Calculated properties

cassiterite (stannic oxide), substitutional yttrium on the tin site, charge 0, spin 1/2, about Cs symmetry, nucleus: Sn with 6 O at 1.99 to 2.14 Å, 2.14 Å from the atom with the most spin | HSE06 (remark: the isotropic part lacks core polarization) | a_iso(¹¹⁹Sn): 119 MHz | ¹¹⁹Sn dipolar hyperfine coupling T (A∥ = a_iso + 2T): 4.53 MHz